DFT results

r²SCAN run on RbSiAsTe (P63mc) finished: density ρ = 4.08 g/cc, energy above the convex hull of competing phases = 36 meV atom⁻¹, cohesion energy = 3.23 eV per atom
GGA-PBEsol run on YCu2Si2 (I4/mmm) finished: density ρ = 5.92 g/cc, energy above the convex hull of competing phases = -102 meV atom⁻¹, DOS(EF) = 0.24 per eV per atom
r²SCAN+U run on PbMnO3 (lead manganite) (P63/mmc) finished: density ρ = 8.57 g/cc, energy above the convex hull of competing phases = 88 meV atom⁻¹
r²SCAN+rVV10 run on Li3O(NO3) (P63/mmc) finished: density ρ = 2.05 g/cc, energy above the convex hull of competing phases = 77 meV atom⁻¹, cohesion energy = 3.99 eV per atom
r²SCAN run on NiAs-type palladium monotelluride finished: density ρ = 8.84 g/cc, energy above the convex hull of competing phases = 12 meV atom⁻¹, DOS(EF) = 0.54 per eV per atom; vs measured: density 9.18 g/cm³ (kotulskite, nickeline type)
r²SCAN run on Rb2CuTaTe4 (Fddd) finished: density ρ = 5.08 g/cc, energy above the convex hull of competing phases = -1 meV atom⁻¹, cohesion energy = 3.59 eV per atom
r²SCAN run on SrPd3O4 (Pm-3n) finished: density ρ = 7.83 g/cc, energy above the convex hull of competing phases = -87 meV atom⁻¹, cohesion energy = 4.48 eV per atom, DOS(EF) = 0.14 per eV per atom
r²SCAN+U run on V2P2O7 (C2/m) finished: density ρ = 3.71 g/cc, energy above the convex hull of competing phases = 23 meV atom⁻¹
r²SCAN run on Ba4NiO5 (P4/nmm) finished: density ρ = 6.12 g/cc, energy above the convex hull of competing phases = 41 meV atom⁻¹, cohesion energy = 5.14 eV per atom
r²SCAN run on KY2CCl2 (P63/mmc) finished: density ρ = 3.81 g/cc, energy above the convex hull of competing phases = 60 meV atom⁻¹, cohesion energy = 4.79 eV per atom, DOS(EF) = 0.29 per eV per atom
r²SCAN run on Zr5ReOs4 (P4/m) finished: density ρ = 13.26 g/cc, energy above the convex hull of competing phases = 2 meV atom⁻¹, cohesion energy = 7.36 eV per atom, DOS(EF) = 0.24 per eV per atom
r²SCAN run on ZrSn3O8 (Immm) finished: density ρ = 6.46 g/cc, energy above the convex hull of competing phases = 37 meV atom⁻¹, cohesion energy = 5.48 eV per atom
r²SCAN+rVV10 run on In2TeS5 (Pnma) finished: density ρ = 4.50 g/cc, energy above the convex hull of competing phases = 89 meV atom⁻¹, cohesion energy = 3.27 eV per atom
HSE run on La4BiO4I (P4/mmm) finished: density ρ = 6.75 g/cc, energy above the convex hull of competing phases = 44 meV atom⁻¹
r²SCAN+U run on TaV3O8 (Immm) finished: density ρ = 6.13 g/cc, energy above the convex hull of competing phases = 13 meV atom⁻¹
r²SCAN+rVV10 run on Rb24Th12Se37 (P1) finished: density ρ = 5.16 g/cc, energy above the convex hull of competing phases = 17 meV atom⁻¹, cohesion energy = 4.47 eV per atom
r²SCAN+U run on MnSnGeO6 (Pna21) finished: density ρ = 6.32 g/cc, energy above the convex hull of competing phases = 43 meV atom⁻¹
r²SCAN+U run on Zn5Be4Fe3Si6O24 (P1) finished: density ρ = 3.84 g/cc, energy above the convex hull of competing phases = 19 meV atom⁻¹
r²SCAN run on delta3-molybdenum mononitride finished: density ρ = 9.09 g/cc, cohesion energy = 5.72 eV per atom, DOS(EF) = 0.34 per eV per atom; vs measured: MoN (hexagonal): density 9.2 g/cm³ (298 K)
r²SCAN run on Ba4SrRh2Pd2Ge4H5F (Imm2) finished: density ρ = 5.89 g/cc, energy above the convex hull of competing phases = 41 meV atom⁻¹, cohesion energy = 3.98 eV per atom, DOS(EF) = 0.33 per eV per atom
r²SCAN+rVV10 run on Mg3ZnGe4As8 (P-4) finished: density ρ = 4.46 g/cc, energy above the convex hull of competing phases = 19 meV atom⁻¹, cohesion energy = 3.29 eV per atom
r²SCAN run on Sc3HfSi4O13N (C2/m) finished: density ρ = 4.21 g/cc, cohesion energy = 6.85 eV per atom
r²SCAN run on TaV5C4 (C2/m) finished: density ρ = 7.43 g/cc, energy above the convex hull of competing phases = 111 meV atom⁻¹, cohesion energy = 6.71 eV per atom, DOS(EF) = 0.51 per eV per atom
r²SCAN+rVV10 run on K2CdPb (Cmcm) finished: density ρ = 4.40 g/cc, energy above the convex hull of competing phases = -28 meV atom⁻¹, cohesion energy = 1.82 eV per atom